{"compound": "Fe2O5(110) surface", "space_group": "No. 97", "method": "r2SCAN+U", "ionization potential (IP) [eV]": 6.60}
{"compound": "Ga3KTe8Cl12", "space_group": "No. 155", "method": "r2SCAN+rVV10", "bulk modulus K [GPa]": 13}
{"compound": "Co2InAlO6", "space_group": "P-1", "method": "r2SCAN+U", "max. atomic moment [Bohr magnetons]": 2.82, "volume magnetization μ0M [T]": 0.00, "energy gain of the FM state over the most stable alternative spin configuration [meV per magnetic atom]": -31.4}
{"compound": "Ru3YP4", "space_group": "No. 58", "method": "r2SCAN+rVV10", "atomic volume [Å^3/atom]": 16.2}
{"compound": "Ho3Ru3InGa8", "space_group": "Pm-3m", "system": "(111) surface", "method": "r2SCAN", "surface energy per unit area [J/m2]": 1.56}
{"compound": "VIn2MgLi2O6", "space_group": "No. 12", "method": "r2SCAN+U", "atomic volume [Å^3/atom]": 10.5}
{"compound": "PtMgLa2Se5", "space_group": "No. 9", "method": "r2SCAN+rVV10", "calculated minimum direct band gap [eV]": 1.18}
{"compound": "Sc3Ge", "space_group": "P63/mmc", "method": "r2SCAN", "E_f [eV/atom]": -0.47}
{"compound": "NbRuLiNaO6", "space_group": "No. 7", "method": "r2SCAN", "net spin moment [μB/atom]": 0.00}
{"compound": "CrBi2SbS6", "space_group": "No. 31", "method": "r2SCAN+rVV10", "net spin moment [μB/atom]": 0.30}
{"compound": "WTiMgO6", "space_group": "No. 143", "method": "r2SCAN", "E_f [eV/atom]": -2.78}
{"compound": "Mn2C", "space_group": "Pnnm", "method": "PBEsol", "E_f [eV/atom]": -0.06}